Computed values

CoMoTeO6 (space group P21212); r²SCAN+U+rVV10 (remark: without scattering by spins); r2SCAN+U BTE mean phonon thermal conductivity at 300 K neglecting phonon-isotope scattering: 2.62 W/m·K; largest principal value of the r2SCAN+U BTE lattice thermal conductivity tensor at 300 K: 3.55 W/m·K